Simulation summary

orthorhombic Al5AsNP3 (Imm2, orthorhombic)
functional: DFT (LDA)
remark: doubtful: it includes the strain energy of another functional's geometry
formation energy from the elements: -0.7 eV/atom

MgAu6Zn5 (Immm)
functional: BEEF-vdW
remark: doubtful: it includes the strain energy of another functional's geometry
formation energy from the elements: -0.2 eV/atom